Calculated properties

According to vdW-DF-cx, TaWSi (P3m1, No. 156) has a mean atomic volume of 16.5 Å³/atom.
According to PET-OMAD-S (machine-learned potential), Sr4TeS3 (Pm-3m, No. 221) has a S-wave velocity of the polycrystalline material of 2.654 km/s and a θD^el of 284.7 K.